Calculated properties

compound, space group, theory, result
Y2Sc4Se9, "P-3c1, trigonal", r2SCAN+rVV10, number of electrons in occupied 4d states per Y atom 1.7; number of electrons in occupied 3d states per Sc atom 1.6; number of electrons in occupied 4p states per Se atom 4.8; occupied Se 4p band center relative to the valence band maximum -2.11 eV
SrCa2LaCu, P4/mmm, DFT (r2SCAN), intensity reflection coefficient at 450 nm 55 %; intensity reflection coefficient at 550 nm 65 %; intensity reflection coefficient at 633 nm 64 %; intensity reflection coefficient at 650 nm 65 %